DFT results

With r2SCAN+U, we obtain for strontium chromium oxide (Sr2CrO4) [I4/mmm, no. 139] a K0 of 136 GPa.